First-principles data

Al0.75Sc0.25N with 8.33% cation-site B doping in the layered-hexagonal (h-BN-type) phase, layers held planar, cell and ions relaxed to zero stress, single Al32Sc12B4N48 SQS cell / r²SCAN (remark: not checked against measurements) / energy relative to the wurtzite phase 166.4 meV per formula unit
zinc blende GaN with Zn on 8.33% of the cation sites and Ti on 8.33% of the cation sites, stress-free, one quasi-random Ga40Zn4Ti4N48 cell / r²SCAN (remark: not checked against measurements) / energy relative to the wurtzite phase 0.4 meV per formula unit
GaN with 50% cation-site Lu doping in the layered-hexagonal (h-BN-type) phase, layers held planar, cell and ions relaxed to zero stress, single Ga24Lu24N48 SQS cell / LDA (remark: not checked against measurements) / energy relative to the wurtzite phase 115.1 meV per formula unit
zinc-blende AlN doped with 12.5% Zn on the cation sublattice and compensated by 4.17% vacancies on the N sublattice, cell and ions relaxed to zero stress, single Al42Zn6N46 SQS cell / HSE06 on r2SCAN+rVV10 geometries (remark: not checked against measurements) / energy relative to the wurtzite phase 77.0 meV per formula unit
zinc blende Al0.75Sc0.25N with Si on 18.8% of the cation sites and compensating vacancies on 6.25% of the cation sites, stress-free, one quasi-random Al24Sc12Si9N48 cell / r2SCAN+rVV10 (remark: not checked against measurements) / energy relative to the wurtzite phase 62.5 meV per formula unit
GaN in the NaCl (B1) structure with 12.5% titanium on the metal sites and compensating metal vacancies on 4.17% of them, cell and ions relaxed to zero stress, single Ga40Ti6N48 SQS cell / r²SCAN (remark: the same calculation in r2SCAN+rVV10 missed its lab check) / energy relative to the wurtzite phase 682.0 meV per formula unit
Sr/Ti co-substituted GaN in the layered hexagonal phase, kept flat, with cation-site fractions of 12.5% and 12.5%, respectively, cell and ions relaxed to zero stress, single Ga36Sr6Ti6N48 SQS cell / LDA (remark: not checked against measurements) / energy relative to the wurtzite phase 334.1 meV per formula unit
layered hexagonal (held flat) AlN with Er on 50% of the cation sites, stress-free, one quasi-random Al24Er24N48 cell / PBEsol (remark: not checked against measurements) / energy relative to the wurtzite phase 108.4 meV per formula unit
(Zn, O)-codoped Al0.75Sc0.25N in the layered hexagonal structure (buckling fixed at zero, 4.17% cation and 4.17% anion substitution, respectively), cell and ions relaxed to zero stress, single Al34Sc12Zn2N46O2 SQS cell / PBEsol (remark: not checked against measurements) / energy relative to the wurtzite phase 93.5 meV per formula unit
Ca/Zr co-substituted GaN in the layered hexagonal phase, kept flat, with cation-site fractions of 16.7% and 16.7%, respectively, cell and ions relaxed to zero stress, single Ga32Ca8Zr8N48 SQS cell / r²SCAN (remark: not checked against measurements) / energy relative to the wurtzite phase 246.0 meV per formula unit
Al0.67Sc0.33N with 50% cation-site Ga doping in the layered-hexagonal (h-BN-type) phase, layers held planar, cell and ions relaxed to zero stress, single Ga24Sc16Al8N48 SQS cell / PBEsol (remark: not checked against measurements) / energy relative to the wurtzite phase 158.3 meV per formula unit
AlN with 25% cation-site Lu doping in the layered-hexagonal (h-BN-type) phase, layers held planar, cell and ions relaxed to zero stress, single Al36Lu12N48 SQS cell / PBEsol (remark: not checked against measurements) / energy relative to the wurtzite phase 152.4 meV per formula unit